Calculated properties

Mn in place of Zn at the 180° domain wall on (21-30) in wurtzite ZnO, an IDB* with a kink every 2½ cells, whose step moves those kinks, charge 0, one defect per 89 Å² of wall by PBEsol on r²SCAN+rVV10 geometries (remark: not checked against measurements) → Ea for the wall step through the defect, easier direction 0.452 eV, activation energy for the domain wall to step through the defect (harder direction) 0.452 eV, highest overall energy barrier for domain-wall motion past the defect in the easier direction 0.499 eV, overall energy barrier for the domain wall to pass the defect, harder direction 0.514 eV, ΔE‡ for motion of the undefected domain wall, same area of wall 0.482 eV
alpha-Al2O3 (R-3c), Co on Al's site, net spin 2 μB at charge 0 and 3 μB at charge -1, in a metastable form at charge 0 by r2SCAN (remark: a lower electronic state was found; such energies were too low in their lab check) → vertical PL energy, conduction band electron captured by the defect at q = 0 3.58 eV, vertical electron photoionization energy of the defect in charge state -1 6.02 eV, Eem for hole capture at q = -1 (vertical, if radiative) 1.13 eV, vertical photoionization energy for hole emission from charge state 0 3.57 eV
CH₃NC(CH₃)(O)NCH₂* → CH₃NC(CH₃)O* + CH₂N* on Co(0001) by rev-vdW-DF2 (remark: not checked against measurements) → reaction energy relative to isolated adsorbed species, without coadsorbate interactions -1.34 eV
β-Si3N4(0001) with 6.0 NH2 and 6.0 NH per nm², band of the twist of NH2 bonded to Hf and Si (mixed with the wag of NH2 bonded to Hf and Si; 2 modes per cell) at the reacting site after the step N-H* + HfCl4 → N-HfCl3* + HCl, 1.5 nm² cell by r²SCAN+rVV10 (remark: such values missed their lab check in r2SCAN+rVV10; the product may have lower forms) → intensity-weighted band center in the harmonic approximation 972 cm-1, harmonic frequency with H replaced by D 743 cm-1
wz-ZnO with a cation-site Cd concentration of 25%, (0001) epitaxial film, biaxial strain of -2%, alloy modelled by one Zn₃₆Cd₁₂O₄₈ SQS, spatially uniform P reversal passing through hexagonal BN-like layers by HSE06 on r²SCAN+rVV10 geometries → computed energy gap (at the transition state) 1.72 eV
alpha-quartz SiO₂ (P3₂21), Hf_Si–Ge_Si pair, charge -1, spin 1/2, about C1 symmetry, nucleus: Si with 4 O at 1.59 to 1.63 Å, 3.08 Å from the atom with the most spin by PBEsol on HSE06 geometries (remark: a lower, rearranged state exists; the isotropic part lacks core polarization) → isotropic hyperfine interaction with the ²⁹Si nucleus -13.6 MHz, b(²⁹Si) (A∥ = a + 2b) -0.88 MHz
pristine Rh(111), C atom (bonded to O and Co; one of 2 alike) of intact adsorbed dicobalt hexacarbonyl tert-butylacetylene, 1.01 nm⁻² coverage by r²SCAN+rVV10 (remark: partly dissociated, with a bond stretched by over 18%; at best metastable, as a reacted form is lower) → height z (z = 0 at the top heavy atom of the adsorbate-free surface) 3.9 Å
reaction Ir(CH2CHCHCH2)(Cp)* + O* → Ir(cyclo[CCHCHCHCH])(CH2CHCHCH2)* + OH* on Ir(100) by harmonic transition-state theory on optB88-vdW//rev-vdW-DF2 (remark: the same calculation in rev-vdW-DF2 missed its lab check on barriers; an adsorbate's ring lies on the surface, and has nearly left its metal) → log10 kb (s⁻¹ per site, unit coverages) at 300 °C -23.5
gas-phase ligand-exchange reaction InCl₃ + SiH₂I₂ → InCl₂I + SiH₂ClI by transition-state theory with Eckart tunneling on CCSD(T)//ωB97X-D3(BJ) (remark: not checked against measurements; its basis overbinds saddles with such heavy atoms, so the barrier is probably too low) → log10(k∞/cm³ molecule⁻¹ s⁻¹) at 100 °C -18.1, log10(k∞/cm³ molecule⁻¹ s⁻¹) at 200 °C -17.5, log10(k∞/cm³ molecule⁻¹ s⁻¹) at 300 °C -17.0, log10(k∞/cm³ molecule⁻¹ s⁻¹) at 400 °C -16.7
HfO2 (Pca21), Ti on Hf's site, charge -1, spin 1/2, about C1 symmetry, nucleus: O with 2 Hf at 2.02 to 2.10 Å and 1 Ti at 2.10 Å, 2.1 Å from the atom with the most spin by PBEsol on HSE06 geometries (remark: the electron may be partly the host's own) → isotropic ¹⁷O hyperfine constant A_iso 3.40 MHz, A_dip(¹⁷O) (A∥ = A_iso + 2A_dip) -1.47 MHz, oxygen-17 quadrupole coupling constant (QCC) 1.32 MHz, Voronoi atomic spin population ρ 0.010 electrons
pristine (101̄0) face of GaN, ordered monolayer of the phosphonic acid C8H19O3P (R-PO(OH)2 → RPO3H* + H*, R = octyl, H* on a surface anion), molecular coverage 2.43 nm⁻², 2 per periodic cell by BEEF-vdW on rev-vdW-DF2 geometries (remark: not checked against measurements; protons moved, so the layer isn't quite the equation's product) → energy of reaction per attached molecule starting from the unfunctionalised substrate and the gas (negative if downhill) -5.26 eV
diffusion of the interstitial O along the coincidence interface of tetragonal MoSi2(110) with N-terminated TiN(111), commensurate 4:9 interface supercell, rotated 0.1°, TiN strained 0.9%/0.6% by PBEsol (remark: the same calculation in r2SCAN missed its lab check; an idealized interface) → barrier height for diffusive migration along [1̄11] 1.45 eV, in-plane diffusion barrier normal to [1̄11] 1.45 eV, excess migration barrier over bulk for the easiest direction 0.58 eV, migration barrier in the easiest direction minus the bulk's, plus the segregation energy -2.79 eV